Simulation summary

cubic LiF(100) grown on cubic RbCl(100) by r2SCAN+rVV10 => ideal work of separation (W_sep) 0.235 J m⁻², shortest interatomic distance across the interface 2.61 Å, interface dipole (ID) -0.308 eV